Calculated properties

Q: What does GGA-PBE give for rhombohedral LiCuIBr in R3m, no. 160?
A: The formation energy is -0.83 eV/atom.

Experiment gives CuGaSe2 (I-42d) a formation enthalpy of -316.6 kJ/mol, or -0.8203 eV/atom.
Q: What does MACE-MPA-0 (machine-learned potential) give for tetragonal CuGaSe2 in P4/mmm, no. 123?
A: The formation energy is -0.23 eV/atom.

Task: estimate the PBE+D3(BJ) result for rhombohedral GaAlO3 in R-3, no. 148 (remark: doubtful: it includes the strain energy of another functional's geometry).
Answer: formation energy -2.46 eV/atom

Q: What does GGA-PBEsol give for tetragonal Ba3TaPb2O9 in P4/mmm, no. 123 (remark: doubtful: it includes the strain energy of another functional's geometry)?
A: The formation energy is -2.23 eV/atom.

Q: What does PW91 give for tetragonal PdPt3 in P4/mmm, no. 123?
A: The formation energy is -0.02 eV/atom.

Task: estimate the GGA-PBE result for tetragonal LiPt6Mg in P4/mmm, no. 123 (remark: doubtful: it includes the strain energy of another functional's geometry).
Answer: formation energy -0.45 eV/atom

Task: estimate the r²SCAN result for monoclinic Pt3PdSiGe3 in Pm, no. 6.
Answer: formation energy -0.51 eV/atom

Q: What does PW91 give for tetragonal GeSi9 in I-4m2, no. 119?
A: The formation energy is 0.01 eV/atom.

Task: estimate the GGA-PBE result for trigonal HfPtS2Se2 in P-3m1, no. 164 (remark: doubtful: it includes the strain energy of another functional's geometry).
Answer: formation energy -1.01 eV/atom

Q: What does r²SCAN give for tetragonal TaP in I41md, no. 109?
A: The formation energy is -1.01 eV/atom.

Q: What does WC give for monoclinic Cu2V4O11 in C2/m, no. 12 (remark: doubtful: it includes the strain energy of another functional's geometry)?
A: The formation energy is -1.96 eV/atom.

Task: estimate the PBE+D3(BJ) result for rhombohedral InAl3O6 in R3, no. 146 (remark: doubtful: it includes the strain energy of another functional's geometry).
Answer: formation energy -2.65 eV/atom

Q: What does PBE+D3(BJ) give for rhombohedral CdZn4O5 in R3m, no. 160 (remark: doubtful: it includes the strain energy of another functional's geometry)?
A: The formation energy is -1.32 eV/atom.

Q: What does GGA-PBEsol give for monoclinic Sc5GaN6 in C2/m, no. 12 (remark: doubtful: it includes the strain energy of another functional's geometry)?
A: The formation energy is -1.73 eV/atom.

Task: estimate the GGA-PBE result for tetragonal Mg3Cd2O5 in I4/mmm, no. 139.
Answer: formation energy -2.00 eV/atom

Q: What does PW91 give for rhombohedral Li2NbBiO6 in R3, no. 146 (remark: doubtful: it includes the strain energy of another functional's geometry)?
A: The formation energy is -1.88 eV/atom.

Task: estimate the PET-OMat-S+D3(BJ) (machine-learned potential) result for monoclinic MgInSe2I in P2/m, no. 10.
Answer: formation energy -0.69 eV/atom

Q: What does r2SCAN+rVV10 give for monoclinic Cu2SnHfO4 in Cm, no. 8 (remark: doubtful: it includes the strain energy of another functional's geometry)?
A: The formation energy is -1.73 eV/atom.

Q: What does PET-OMat-S (machine-learned potential) give for monoclinic SiGe in Pm, no. 6?
A: The formation energy is 0.02 eV/atom.

Q: What does LDA give for tetragonal TaPdGe in P4/nmm, no. 129 (remark: doubtful: it includes the strain energy of another functional's geometry)?
A: The formation energy is -0.23 eV/atom.

Q: What does GGA-PBEsol give for hexagonal SiSb in P63/mmc, no. 194?
A: The formation energy is 0.30 eV/atom.

Task: estimate the SevenNet-l3i5 (machine-learned potential) result for Fe3PbSn in R-3m.
Answer: formation energy 0.05 eV/atom

Q: What does MACE-MPA-0 (machine-learned potential) give for rhombohedral TiCrC in R3m, no. 160?
A: The formation energy is -0.36 eV/atom.

Q: What does GGA-PBEsol give for orthorhombic Co3Pt3Al2 in Fmmm, no. 69?
A: The formation energy is -0.45 eV/atom.

Task: estimate the r²SCAN result for cubic ScLaCrGa6 in F-43m, no. 216 (remark: doubtful: it includes the strain energy of another functional's geometry).
Answer: formation energy -0.45 eV/atom

Task: estimate the SevenNet-l3i5 (machine-learned potential) result for InAgO in Cmme (remark: doubtful: it relaxed to a cell whose proportions differ from the given one's by over 8%).
Answer: formation energy -0.29 eV/atom

Task: estimate the LDA result for Cu4SnP10 in R3m.
Answer: formation energy -0.09 eV/atom

Q: What does GGA-PBE give for HfZrSi2O8 in I-4?
A: The formation energy is -3.08 eV/atom.

When MoC (P-6m2) is measured, the formation enthalpy is -8.4 kJ/mol (simple hexagonal, 298 K).
Task: estimate the r²SCAN result for WC-type MoC (remark: doubtful: it includes the strain energy of another functional's geometry).
Answer: formation energy -0.21 eV/atom

Q: What does GGA-PBE give for tetragonal Sr2ZrTiO6 in P4/mmm, no. 123 (remark: doubtful: it includes the strain energy of another functional's geometry)?
A: The formation energy is -3.16 eV/atom.

Task: estimate the PET-OMat-S (machine-learned potential) result for Mg14ZnIn in Amm2.
Answer: formation energy -0.02 eV/atom

Task: estimate the LDA result for trigonal HfZrMoN3 in P3m1, no. 156 (remark: doubtful: it includes the strain energy of another functional's geometry).
Answer: formation energy -1.60 eV/atom